Simulation summary

* Nb2Ti2CN (space group Pm, No. 6): r2SCAN mean distance from the Nb site to its 3 nearest neighbours 2.179 Å